Simulation summary

Compound  Case  Method  Remark  Result
otherwise H-saturated Si(001)(2×1)  reaction Si2H6(g) → Si2H5* + H* (dissociative adsorption) at the two atoms of one dimer (bare Si and bare Si), in-plane supercell area 2.36 nm²  r2SCAN+rVV10  this method missed its lab check on barriers  activation barrier relative to the adsorbed state 0.14 eV; transition state energy with respect to the isolated reactants -0.32 eV; barrier for the reverse reaction 2.21 eV; overall reaction barrier, maximum energy rise from any state to a subsequent state 0.14 eV
alpha-cristobalite SiO2 (101) surface bearing 4.9 F per square nanometre  ligand transfer F* + HI → I* + HF, which hands I to a top Si atom (originally bonded to 3 O and 1 F), 1.63 nm² slab cell  ωB97M-V//r2SCAN+rVV10  r2SCAN+rVV10 missed its lab check on barriers  activation barrier relative to the adsorbed state 2.10 eV; TS energy relative to separated reactants 1.84 eV; ETS − E_products(ads) 1.33 eV; overall barrier including desorption (largest rise from any state to a later one) 2.10 eV